{"formula": "MgCdZn5Te7", "sg": "R3m, no. 160", "xc": "HSE06 hybrid DFT", "volume [Å³/atom]": 31}
{"formula": "Ti4AgInN2", "sg": "P-6m2, no. 187", "xc": "r2SCAN meta-GGA", "resistivity at 300 K [μΩ cm]": 50}